Computed values

According to r²SCAN+rVV10, the (11-26) surface of Zr3N2 in R-3c has a work function of 3.0 eV.
According to DFT (r2SCAN), a (170)-oriented surface of SmMgCo in Cmcm, #63 has a work function of 3.4 eV.
At the DFT (r2SCAN) level, a (100)-oriented surface of AgIn2 in Fm-3m, #225 shows a work function of 4.1 eV.
At the r²SCAN+rVV10 level, a (010)-oriented surface of Nb4SiTe4 in Pbam, #55 shows a work function of 5.0 eV.
According to DFT (r2SCAN), the (001) surface of BaNi3Si2 in C2/m (no spin) has a work function of 1.7 eV.
At the DFT (r2SCAN) level, a (100)-oriented surface of cubic Laves phase MgCu2 shows a work function of 3.9 eV.
According to DFT (r2SCAN), the (10-1) surface of TaV5C3 in C2/m has a work function of 3.5 eV.
At the DFT (r2SCAN) level, a (201)-oriented surface of CeIrSi in P2_13, #198 shows a work function of 3.6 eV.
At the RPBE level, a (105)-oriented surface of PrPt2In6Sn in I4/mmm, #139 shows a work function of 3.7 eV.
According to DFT (r2SCAN), a (111)-oriented surface of TiNi2Rh in P4/mmm, #123 has a work function of 4.8 eV.
At the DFT (r2SCAN) level, the (10-10) surface of MoSn2 in P6222 shows a work function of 4.3 eV.
According to DFT (r2SCAN), the (103) surface of VCu2 in I4/mmm has a work function of 4.5 eV.
According to DFT (r2SCAN), the (110) surface of Zr3GeSi in Cmmm has a work function of 3.7 eV.
According to DFT (r2SCAN), the (01-15) surface of Sc4Pd3In in R-3m has a work function of 3.6 eV.
At the DFT (r2SCAN) level, a (103)-oriented surface of ThOs2Ge2 in I4/mmm, #139 shows a work function of 4.4 eV.
At the r²SCAN+rVV10 level, a (201)-oriented surface of NiOsSb4 in C2/m, #12 (no spin) shows a work function of 4.4 eV.
At the r²SCAN+rVV10 level, the (101) surface of LaCuSb2 in P4/nmm shows a work function of 4.3 eV.
According to DFT (r2SCAN), the (103) surface of LaPt5Ge2 in Immm has a work function of 4.4 eV.
At the DFT (r2SCAN) level, a (11-20)-oriented surface of SrPt6B4 in P-3m1, #164 shows a work function of 4.6 eV.
At the DFT (r2SCAN) level, a (310)-oriented surface of Sr5O4 in I4/m, #87 shows a work function of 2.0 eV.
According to DFT (r2SCAN), a (10-1)-oriented surface of Ca3CuAg in P2_1/m, #11 has a work function of 3.0 eV.
At the DFT (r2SCAN) level, a (10-13)-oriented surface of AuZn5 in P-62m, #189 shows a work function of 4.3 eV.
According to r²SCAN+rVV10, a (201)-oriented surface of YbB4 (ytterbium tetraboride) in P4/mbm, #127 has a work function of 3.5 eV.
At the DFT (r2SCAN) level, the (0001) surface of Y2Zn2Te in R-3m shows a work function of 4.5 eV.
According to DFT (r2SCAN), the (211) surface of Ni4Pt5 in I4/mmm has a work function of 4.8 eV.
At the DFT (r2SCAN) level, the (221) surface of LiPt3 in Pm-3m shows a work function of 4.7 eV.
According to DFT (r2SCAN), the (21-30) surface of Ti3Nb2Ga3 in P63/mcm has a work function of 4.3 eV.
According to r²SCAN+rVV10, a (24-1)-oriented surface of Sc3SbS in C2/c, #15 has a work function of 3.6 eV.
According to DFT (r2SCAN), the (110) surface of Y2Co3Al9 in Cmcm (no spin) has a work function of 4.3 eV.
According to r²SCAN+rVV10, a (310)-oriented surface of ordered YTe0.8Se0.2 in I4/m, #87 has a work function of 2.8 eV.
According to DFT (r2SCAN), a (221)-oriented surface of Cu3Au-type HfRh3 has a work function of 4.3 eV.
According to DFT (r2SCAN), a (103)-oriented surface of ZrMoMn in Imma, #74 has a work function of 3.8 eV.